Calculated properties

Q: What does transition-state theory on r2SCAN+rVV10 give for the etch step (*Ge)SiH3 + H2O(g) → *GeH + SiH3(OH)(g) (H2O breaking the last Si-Ge back bond) on H-terminated Ge(111) (one H per surface Ge atom) (cell area 1.25 nm²) (remark: this method missed its lab check on barriers)?
A: The log₁₀[r(1 Torr, 25 °C)/s⁻¹] for reaction from the gas phase (r per free site) is -17.4, the log₁₀[r(1 Torr, 250 °C)/s⁻¹] for reaction from the gas phase (r per free site) is -9.4 and the log₁₀[r(1 Torr, 600 °C)/s⁻¹] for reaction from the gas phase (r per free site) is -5.1.

Task: estimate the rev-vdW-DF2 result for HfHF* dissociation to HfH* + F* on the HfN(100) surface exposing both Hf and N (remark: this method puts whole depositions too far uphill).
Answer: reaction energy for separately adsorbed reactants and products 0.88 eV

Task: estimate the ωB97X-D3(BJ) result for gaseous MnCp(CO)(NCMe)⁻ (quartet, rearranged, anion of: (acetonitrile)(carbonyl)(cyclopentadienyl)manganese) (remark: a ground state's spin is unsure).
Answer: minimum interatomic separation between Mn and C 1.875 Å and r(Mn-N) 2.019 Å

Q: What does HSE give for a silver-for-silicon substitution in 4H-silicon carbide (space group No. 186) (4H polytype, charge -1, spin 1, on the hexagonal site of Si, about C3v symmetry, nucleus: Si with 4 C at 1.81 to 1.90 Å, 3.31 Å from the atom with the most spin, mean of 3 alike) (remark: the isotropic part lacks core polarization)?
A: The weakest principal silicon-29 hyperfine coupling is -3.67 MHz, the middle principal silicon-29 HFC value by magnitude is -3.91 MHz and the ²⁹Si HF tensor principal value Aii (largest in magnitude) is -5.18 MHz.

Q: What does r2SCAN-D4//ωB97X-D3(BJ) give for the gas-phase ligand exchange PtH(CH3)2Cp + AlH3 → PtH2(CH3)Cp + AlH2(CH3) (remark: not checked against measurements)?
A: The ΔrH(298 K) is -66.6 kJ mol⁻¹.

Task: estimate the ωB97M-V/SMD//B3LYP-D4 result for the aqueous cleavage of the Si-H bond of SiH(GeH3)2-H (a cluster model of SiGe) by OH⁻ with N(CH3)4⁺ (3 further explicit waters, etchant at 1 mol/L, its parts already together, associative path) (remark: this method missed its lab check).
Answer: electronic energy ΔE of the prereaction complex referenced to the free reactants -28.1 kJ mol⁻¹, electronic energy of the first saddle point (Si–O bond formation) measured from the separated reactants -19.8 kJ mol⁻¹, electronic energy of intermediate 1 (adduct) referenced to the infinitely separated reactants -42.3 kJ mol⁻¹, ΔE_elec of INT2 (bond broken, new group on the center) vs. separated reactants 3.5 kJ mol⁻¹, ΔEel of the H-transfer transition state TS3 vs. separated reactants 5.5 kJ mol⁻¹ and relative electronic energy of the product complex (separated reactants set to zero) -98.1 kJ mol⁻¹

Task: estimate the optB88-vdW//rev-vdW-DF2 result for H loss from adsorbed Si3H8 to give SiH3SiH2SiH2* and H* on the Co/Si termination of CoSi(100) in the presence of preadsorbed Si (13.7 atoms nm⁻²) (supercell area of 1.17 nm²) (remark: the same calculation in rev-vdW-DF2 missed its lab check on clean surfaces' barriers).
Answer: Ea from the adsorbed reactant 0.77 eV, transition-state energy relative to the separately adsorbed products 1.83 eV and saddle-point energy with respect to the gaseous reactant 0.08 eV

Q: What does LAK on r2SCAN geometries give for an O atom (bonded to 3 In and 1 Zn at 2.00 to 2.28 Å) in amorphous In-Ga-Zn-O (In:Ga:Zn = 3:1:1) (pristine, quenched model 5) (remark: such values missed their lab check; a learned potential made the glass)?
A: The C_Q (e²qQ/h) of ¹⁷O is -1.29 MHz.

Task: estimate the HSE result for Ca on In's site in bixbyite In2O3 (space group Ia-3) (on the 24d site with 6 O neighbours at a mean 2.19 Å) (remark: the host's gap may be too narrow; not checked against measurements).
Answer: (1+/1-) thermodynamic transition level above the valence band edge 0.99 eV and (1+/1-) thermodynamic transition level below the conduction band edge 1.61 eV

Task: estimate the LAK on r2SCAN geometries result for a Zn atom (bonded to 3 O and 1 H; to 4 O without the defect; 1.97 Å from the defect) at an O vacancy holding two H (charge 0; as two H on metals; the missing O was bonded to 2 Ga and 1 Zn; nearest metals Ga at 2.0 Å, Zn at 2.0 Å, Ga at 2.3 Å, Ga at 3.2 Å and Ga at 3.2 Å) in a-Ga-Zn-O (cation ratio Ga:Zn = 2:1) (remark: such values missed their lab check; a learned potential made the glass).
Answer: ⁶⁷Zn quadrupole coupling C_Q (eQV_zz/h) 36.1 MHz

Q: What does RPBE ΔSCF on r2SCAN+rVV10 geometries give for a C atom (in a molecule with no bond to the surface; bonded to 3 C) of intact adsorbed benzaldehyde on H/Ru(0001) (1 ML, fcc hollow) (coverage 0.99 × 10¹⁴ cm⁻²) (remark: not checked against measurements; a charge-transfer final state, so the main line may lie higher)?
A: The core-level C 1s binding-energy shift (relative to C bonded to 3 C in gaseous benzaldehyde, after adding the adsorbate-free surface's work function) is -1.60 eV.

Q: What does DD-PBE0 on HSE06 geometries give for Cr on Si's site in Si2N2O (space group Cmc21) (charge +1, spin 1/2, about C1 symmetry, nucleus: N with 1 Cr at 1.75 Å and 2 Si at 1.77 Å, 1.75 Å from the atom with the most spin)?
A: The isotropic part of the nitrogen-14 hyperfine tensor is -13.3 MHz, the ¹⁴N anisotropic hyperfine constant b (A∥ = a + 2b) is -6.67 MHz, the ¹⁴N NQCC is 0.46 MHz and the spin-up minus spin-down electron count in the atom's Voronoi cell is -0.124 electrons.

Q: What does rev-vdW-DF2 give for the reaction Ir(CH3C(O)CHC(CH2)O)* → Ir* + CH3C(O)CHC(CH2)O* on Ir(100) (remark: the barrier may be too low, as DFT didn't follow the whole path)?
A: The transition-state Ir–O bond length for the bond being broken is 3.24 Å, the TS imaginary mode frequency with a frozen slab (absolute value) is 48 cm-1, the Bader charge on the adsorbate in the transition state (net) is -0.72 e and the ΔZPE‡ (forward) is -0.02 eV.

Task: estimate the RPBE on r2SCAN+rVV10 geometries result for single Cs atom on S-deficient freestanding monolayer 1T-HfS2, one S atom removed from the top surface (remark: the same calculation in r2SCAN+rVV10 missed its lab check).
Answer: depth of the deepest binding site below the free-atom energy (positive if bound) 2.28 eV and relative energy of the deepest site (zero: adatom on pristine sheet) 0.19 eV

Q: What does HSE give for substitutional cobalt in diamond (carbon) (charge 0, spin 1/2, about C2v symmetry, nucleus: C with 4 C at 1.54 to 1.55 Å, 2.99 Å from the atom with the most spin, mean of 4 alike)?
A: The isotropic ¹³C hyperfine coupling constant is 4.75 MHz, the ¹³C anisotropic hyperfine parameter b (A∥ = a + 2b) is 0.82 MHz, the spin-up minus spin-down electron count in the atom's Voronoi cell is 0.004 electrons, the integrated s spin density inside the atomic PAW sphere is 0.001 electrons and the p-projected spin magnetization within the atom's PAW sphere is 0.002 electrons.

Task: estimate the r²SCAN result for N trapped at a vacancy of Si in WSi2 (space group I4/mmm) (N next to 1 Si and 4 W).
Answer: shortest nitrogen-silicon distance 1.75 Å, shortest nitrogen-tungsten distance 2.27 Å and off-center displacement of N from the vacancy at the nearest ideal Si site 1.02 Å